{"compound": "K5AgO2Te", "space_group": "P4/mmm", "method": "HISS", "Debye characteristic temperature from elastic data [K]": 212.1}
{"compound": "ZrS", "space_group": "P63/mmc, #194", "method": "PET-OMat-S (machine-learned potential)", "Debye characteristic temperature from elastic data [K]": 538.1}
{"compound": "CaHgGe", "space_group": "P63mc, #186", "method": "PET-MAD-S 1.6 (machine-learned potential)", "Debye characteristic temperature from elastic data [K]": 227.6}
{"compound": "HfZrRuCo", "space_group": "F-43m, #216", "method": "DFT (PBEsol)", "Debye characteristic temperature from elastic data [K]": 326.5}